DFT results

## Bi3SbTe6 (R-3m), P interstitial defect, an ordered alloy
DD-RSH-CAM results
distance from the P atom to its nearest neighbour, Te (charge +3): 2.51 Å
distance from the P atom to its nearest neighbour, Te (charge -1): 2.43 Å